(001)-oriented monoclinic HfO₂ on amorphous SiO₂, Hf atom (bonded to 7 O at 2.02 to 2.31 Å; 6.5 Å from the defect's centre; 4.1 Å into the monoclinic HfO2 from the interface) at interstitial H (charge +1; 0.2 Å into the monoclinic HfO2 from the interface) in a stack
functional: r2SCAN ΔSCF on HSE06 geometries
remark: atoms' shifts narrowly missed their lab check; one small model of the interface; the frozen core made Hf's shifts 21% too large in test molecules
Hf 4f core-level shift relative to the mean binding energy inside the defect-free monoclinic HfO₂: 0.10 eV

monoclinic HfO2(001) between Ti3AlC(001) electrodes, Hf atom (bonded to 1 N at 2.06 Å and 5 O at 2.09 to 2.41 Å; bonded to the added N; 2.9 Å into the monoclinic HfO2(001) from the electrode's outer plane) at N on O's site (1.7 Å into the monoclinic HfO2(001) from the electrode's outer plane) in a stack
functional: r2SCAN ΔSCF
remark: atoms' shifts narrowly missed their lab check; one small model of the interface; atoms move off their sites; the stack's own moments are left out; without the defect, a final state screened by an electron from the metal, up to 1 eV under the poorly screened one; a final state screened by an electron from the metal, up to 1 eV under the poorly screened one; the frozen core made Hf's shifts 21% too large in test molecules
Hf 4f CLS vs. the same atom with the defect absent: -0.59 eV

HfO2/SiO2 on Si(110), Hf atom (bonded to 6 O at 2.03 to 2.27 Å; 2.2 Å from the defect's centre; 3.2 Å into the amorphous HfO2 from the SiO2/HfO2 interface nearest the channel's upper face) at an O vacancy (charge +2; 2.9 Å into the amorphous HfO2 from the SiO2/HfO2 interface nearest the channel's upper face) in a stack
functional: PBEsol ΔSCF on HSE06 geometries
remark: atoms' shifts narrowly missed their lab check; one small model of the interface; atoms move off their sites; the defect has rebonded away from its first site; a final state kept from drawing electrons into an empty level; the frozen core made Hf's shifts 21% too large in test molecules
Hf 4f core-level shift with respect to the mean binding energy in the interior of a-HfO₂ without the defect: 0.49 eV
Hf 4f core-level shift in the initial-state approximation, relative to the average for atoms inside the amorphous HfO₂ in the absence of the defect: 0.55 eV
core-hole relaxation contribution to the Hf 4f chemical shift vs. the defect-free a-HfO₂ interior average: -0.06 eV

orthorhombic Hf0.5Zr0.5O2(100) on amorphous Al2O3, Hf atom (bonded to 6 O at 2.07 to 2.32 Å; 2.1 Å from the defect's centre; 1.1 Å into the orthorhombic Hf0.5Zr0.5O2 from the interface) at an O vacancy (charge 0; at the interface) in a stack
functional: PBEsol ΔSCF on HSE06 geometries
remark: atoms' shifts narrowly missed their lab check; one small model of the interface; the alloy is an ordered stand-in; the frozen core made Hf's shifts 21% too large in test molecules
Hf 4f CLS vs. the same atom with the defect absent: -0.73 eV
initial-state term of ΔE_B(Hf 4f) relative to the same atom in the defect-free model: -0.23 eV
core-hole screening contribution to the Hf 4f shift with respect to the same atom in the absence of the defect: -0.50 eV

m-HfO₂(001) with TiN(111) top and bottom electrodes, Hf atom (bonded to 5 O at 1.97 to 2.23 Å; bonded to the added O; 2.6 Å into the monoclinic HfO2(001) from the electrode's outer plane) at interstitial O (0.9 Å outside the electrode's outer plane) in a stack
functional: PBEsol ΔSCF on r2SCAN geometries
remark: atoms' shifts narrowly missed their lab check; one small model of the interface; without the defect, a final state screened by an electron from the metal, up to 1 eV under the poorly screened one; a final state screened by an electron from the metal, up to 1 eV under the poorly screened one; the frozen core made Hf's shifts 21% too large in test molecules
Hf 4f CLS vs. the same atom with the defect absent: -0.06 eV
initial-state term of ΔE_B(Hf 4f) relative to the same atom in the defect-free model: -0.21 eV
core-hole screening contribution to the Hf 4f shift with respect to the same atom in the absence of the defect: 0.15 eV

Si(001) with an overlayer of HfO₂, Hf atom (bonded to 7 O at 2.03 to 2.35 Å; 2.8 Å from the defect's centre; 3.1 Å into the amorphous HfO2 from the interface) at an O vacancy with added H (charge +1; 1.7 Å into the amorphous HfO2 from the interface) in a stack
functional: r2SCAN ΔSCF on HSE06 geometries
remark: atoms' shifts narrowly missed their lab check; one small model of the interface; atoms move off their sites; the passivant doesn't stay bonded at the defect; the frozen core made Hf's shifts 21% too large in test molecules
Hf 4f core-level shift with respect to the mean binding energy in the interior of a-HfO₂ without the defect: 0.25 eV

amorphous In₂O₃ capped with amorphous HfO₂, Hf atom (bonded to 6 O at 1.94 to 2.22 Å; 2.4 Å from the defect's centre; 0.7 Å into the amorphous HfO2 from the interface) at an O vacancy (charge +2; 1.3 Å into the amorphous In2O3 from the interface) in a stack
functional: HSE06 ΔSCF
remark: atoms' shifts narrowly missed their lab check; one small model of the interface; includes a wider rearrangement of the stack; the frozen core made Hf's shifts 21% too large in test molecules
Hf 4f CLS vs. the same atom with the defect absent: 0.09 eV

monoclinic hafnium dioxide, Al_Hf–S_O, charge +3, on the O site with 3 Hf at 2.04 to 2.14 Å, atom: Hf with 6 O at 2.02 to 2.23 Å and 1 S at 2.68 Å, 2.3 Å from the defect
functional: HSE06 ΔSCF on r2SCAN geometries
remark: such values missed their lab check, which had only other elements; the frozen core may make Hf's shifts 10 to 20% too large
Hf 4f core-level binding energy shift from the defect-free crystal: 0.72 eV

Hf0.5Zr0.5O2/SiO2 on Si(001), Hf atom (bonded to 1 H at 2.00 Å and 6 O at 2.06 to 2.28 Å; bonded to the added H; 4.8 Å into the amorphous Hf0.5Zr0.5O2 from the SiO2/Hf0.5Zr0.5O2 interface nearest the channel's upper face) at interstitial H (charge -1; 4.4 Å into the amorphous Hf0.5Zr0.5O2 from the SiO2/Hf0.5Zr0.5O2 interface nearest the channel's lower face) in a stack
functional: r2SCAN ΔSCF on HSE06 geometries
remark: atoms' shifts narrowly missed their lab check; one small model of the interface; includes a wider rearrangement of the stack; a final state kept from drawing electrons into an empty level; the frozen core made Hf's shifts 21% too large in test molecules; not converged with the cell's size
Hf 4f core-level shift with respect to the mean binding energy in the interior of a-Hf₀.₅Zr₀.₅O₂ without the defect: -0.18 eV

alpha-aluminium oxide, F_O–Hf_Al, charge -2, atom: Hf with 5 O at 2.08 to 2.46 Å, 1 F at 2.18 Å and 1 Al at 2.60 Å, part of the defect
functional: r2SCAN ΔSCF
remark: such values missed their lab check, which had only other elements; the frozen core may make Hf's shifts 10 to 20% too large
Hf 4f core-level binding energy shift relative to substitutional Hf on the Al site in charge state +1: -4.17 eV
initial-state contribution to the Hf 4f core-level shift relative to substitutional Hf on the Al site in charge state +1: -3.54 eV
core-hole screening contribution to the Hf 4f binding-energy shift with respect to substitutional Hf_Al with charge +1: -0.63 eV

amorphous InGaZnO₄ capped with amorphous HfO₂, Hf atom (bonded to 6 O at 1.96 to 2.41 Å; 2.8 Å from the defect's centre; 4.6 Å into the amorphous HfO2 from the interface) at interstitial H (charge +1; 3.3 Å into the amorphous HfO2 from the interface) in a stack
functional: HSE06 ΔSCF
remark: atoms' shifts narrowly missed their lab check; one small model of the interface; the frozen core made Hf's shifts 21% too large in test molecules
Hf 4f core-level shift with respect to the mean binding energy in the interior of a-HfO₂ without the defect: 0.29 eV

amorphous HfO₂ film on a monolayer of WS₂, Hf atom (bonded to 5 O at 1.92 to 2.17 Å; 2.3 Å from the defect's centre; 6.7 Å into the amorphous HfO2 from the interface) at an O vacancy (charge 0; 5.2 Å into the amorphous HfO2 from the interface) in a stack
functional: r2SCAN ΔSCF on HSE06+D3(BJ) geometries
remark: atoms' shifts narrowly missed their lab check; one small model of the interface; the frozen core made Hf's shifts 21% too large in test molecules
Hf 4f CLS vs. the same atom with the defect absent: -0.58 eV

orthorhombic Hf0.5Zr0.5O2(100) on amorphous SiO2, Hf atom (bonded to 6 O at 2.04 to 2.21 Å; 2.1 Å from the defect's centre; 4.0 Å into the orthorhombic Hf0.5Zr0.5O2 from the interface) at an O vacancy (charge 0; 4.5 Å into the orthorhombic Hf0.5Zr0.5O2 from the interface) in a stack
functional: PBEsol ΔSCF on HSE06 geometries
remark: atoms' shifts narrowly missed their lab check; one small model of the interface; the alloy is an ordered stand-in; the frozen core made Hf's shifts 21% too large in test molecules
chemical shift of the Hf 4f line relative to its mean in defect-free orthorhombic Hf₀.₅Zr₀.₅O₂: -0.52 eV
ground-state part of the Hf 4f core-level binding-energy shift vs. the average line in pristine orthorhombic Hf₀.₅Zr₀.₅O₂: -0.13 eV
total minus initial-state Hf 4f binding-energy shift, both referenced to the average inside orthorhombic Hf₀.₅Zr₀.₅O₂ without the defect: -0.39 eV

cubic yttrium(III) oxide in Ia3̄, #206, Ge_Y–Hf_Y, charge 0, on the Y site with 6 O at 2.28 Å and the Y site with 6 O at 2.25 to 2.33 Å, atom: Hf with 6 O at 2.00 to 2.28 Å, part of the defect
functional: HSE06 ΔSCF on r2SCAN geometries
remark: such values missed their lab check, which had only other elements; the frozen core may make Hf's shifts 10 to 20% too large
Hf 4f core-level binding energy shift relative to substitutional Hf on the Y site in charge state +1: -0.70 eV

amorphous Al₂O₃ capped with amorphous HfO₂, Hf atom (bonded to 6 O at 1.99 to 2.23 Å; 4.7 Å from the defect's centre; 1.6 Å into the amorphous HfO2 from the interface) at an O vacancy with added H (charge +3; 1.2 Å into the amorphous HfO2 from the interface) in a stack
functional: r2SCAN ΔSCF on HSE06 geometries
remark: atoms' shifts narrowly missed their lab check; one small model of the interface; includes a wider rearrangement of the stack; atoms move off their sites; the passivant doesn't stay bonded at the defect; the frozen core made Hf's shifts 21% too large in test molecules
Hf 4f CLS vs. the same atom with the defect absent: 0.20 eV

HfO₂/SiO₂/strained-Si₀.₇₅Ge₀.₂₅(001) stack (Si in-plane lattice parameter), Hf atom (bonded to 5 O at 1.89 to 2.19 Å; 2.8 Å into the amorphous HfO2 from the SiO2/HfO2 interface nearest the channel's lower face) in a stack
functional: r2SCAN ΔSCF on HSE06 geometries
remark: atoms' shifts narrowly missed their lab check; one small model of the interface; the alloy is an ordered stand-in; a final state kept from drawing electrons into an empty level; the frozen core made Hf's shifts 21% too large in test molecules
ΔBE(Hf 4f) vs. the amorphous HfO₂ interior mean: -0.07 eV

hafnium zirconate (HfZrO₄) in Pc, #7, N_O–Ti_Hf, polar orthorhombic phase, Hf and Zr in alternate (001) planes, charge -1, on the O site with 2 Hf at 2.12 to 2.24 Å and 2 Zr at 2.15 to 2.26 Å, atom: Hf with 6 O at 2.08 to 2.27 Å and 1 N at 2.23 Å, 2.2 Å from the defect
functional: PBEsol ΔSCF on r2SCAN geometries
remark: such values missed their lab check, which had only other elements; the frozen core may make Hf's shifts 10 to 20% too large
Hf 4f core-level binding energy shift from the defect-free crystal: -0.41 eV

monoclinic HfO₂(001) sandwiched between TaC(001) electrodes, Hf atom (bonded to 4 O at 2.02 to 2.18 Å and 1 C at 2.34 Å; 1.8 Å from the defect's centre; 2.4 Å into the monoclinic HfO2(001) from the electrode's outer plane) at an O vacancy (2.1 Å into the monoclinic HfO2(001) from the electrode's outer plane) in a stack
functional: LAK ΔSCF on r2SCAN geometries
remark: atoms' shifts narrowly missed their lab check; one small model of the interface; the stack has a lower, rebuilt form; atoms move off their sites; without the defect, a final state screened by an electron from the metal, up to 1 eV under the poorly screened one; the frozen core made Hf's shifts 21% too large in test molecules
Hf 4f CLS vs. the same atom with the defect absent: -0.30 eV

monoclinic HfO₂(001) sandwiched between TaN(001) electrodes, Hf atom (bonded to 4 O at 1.94 to 2.16 Å and 1 N at 2.02 Å; 2.0 Å from the defect's centre; 2.9 Å into the monoclinic HfO2(001) from the electrode's outer plane) at an O vacancy (2.0 Å into the monoclinic HfO2(001) from the electrode's outer plane) in a stack
functional: PBEsol ΔSCF on r2SCAN geometries
remark: atoms' shifts narrowly missed their lab check; one small model of the interface; the stack has a lower, rebuilt form; atoms move off their sites; without the defect, a final state screened by an electron from the metal, up to 1 eV under the poorly screened one; a final state screened by an electron from the metal, up to 1 eV under the poorly screened one; the frozen core made Hf's shifts 21% too large in test molecules
Hf 4f CLS vs. the same atom with the defect absent: -0.23 eV
initial-state term of ΔE_B(Hf 4f) relative to the same atom in the defect-free model: -0.40 eV
core-hole screening contribution to the Hf 4f shift with respect to the same atom in the absence of the defect: 0.17 eV

W(110)/amorphous HfO₂/W(110) with an excess of 6.2 O atoms nm⁻², Hf atom (bonded to 6 O at 2.03 to 2.37 Å and 1 H at 2.17 Å; bonded to the added H; 3.0 Å into the amorphous HfO2 from the electrode's outer plane) at H on O's site (1.3 Å outside the electrode's outer plane) in a stack
functional: LAK ΔSCF on r2SCAN geometries
remark: atoms' shifts narrowly missed their lab check; one small model of the interface; the stack has a lower, rebuilt form; without the defect, a final state screened by an electron from the metal, up to 1 eV under the poorly screened one; a final state screened by an electron from the metal, up to 1 eV under the poorly screened one; the frozen core made Hf's shifts 21% too large in test molecules
Hf 4f CLS vs. the same atom with the defect absent: -0.22 eV

amorphous InGa₃Zn₂O₈ capped with amorphous HfO₂, Hf atom (bonded to 7 O at 2.00 to 2.44 Å; 3.0 Å from the defect's centre; 3.1 Å into the amorphous HfO2 from the interface) at an O vacancy (charge +2; 1.1 Å into the amorphous HfO2 from the interface) in a stack
functional: HSE06 ΔSCF
remark: atoms' shifts narrowly missed their lab check; one small model of the interface; includes a wider rearrangement of the stack; the frozen core made Hf's shifts 21% too large in test molecules
Hf 4f core-level shift with respect to the mean binding energy in the interior of a-HfO₂ without the defect: 0.68 eV

amorphous HfO₂ film on a monolayer of MoS₂, Hf atom (bonded to 6 O at 1.95 to 2.69 Å; 2.5 Å from the defect's centre; 2.5 Å into the amorphous HfO2 from the interface) at an O vacancy (charge +2; 1.1 Å into the amorphous HfO2 from the interface) in a stack
functional: HSE06 ΔSCF on HSE06+D3(BJ) geometries
remark: atoms' shifts narrowly missed their lab check; one small model of the interface; the defect has rebonded away from its first site; the frozen core made Hf's shifts 21% too large in test molecules
Hf 4f core-level shift with respect to the mean binding energy in the interior of a-HfO₂ without the defect: 0.03 eV

HfO₂/SiO₂/strained-Si₀.₅Ge₀.₅(001) stack (Si in-plane lattice parameter), Hf atom (bonded to 7 O at 2.07 to 2.30 Å; 4.0 Å into the amorphous HfO2 from the SiO2/HfO2 interface nearest the channel's upper face) in a stack
functional: HSE06 ΔSCF
remark: atoms' shifts narrowly missed their lab check; one small model of the interface; the alloy is an ordered stand-in; a final state kept from drawing electrons into an empty level; the frozen core made Hf's shifts 21% too large in test molecules
ΔBE(Hf 4f) vs. the amorphous HfO₂ interior mean: 0.07 eV

amorphous InGaZn₄O₇ capped with amorphous HfO₂, Hf atom (bonded to 5 O at 1.98 to 2.11 Å; 3.2 Å from the defect's centre; 1.0 Å into the amorphous HfO2 from the interface) at an O vacancy with added 2 H (charge +2; 1.4 Å into the amorphous InGaZn4O7 from the interface) in a stack
functional: HSE06 ΔSCF
remark: atoms' shifts narrowly missed their lab check; one small model of the interface; includes a wider rearrangement of the stack; atoms move off their sites; the frozen core made Hf's shifts 21% too large in test molecules
Hf 4f core-level shift with respect to the mean binding energy in the interior of a-HfO₂ without the defect: 0.10 eV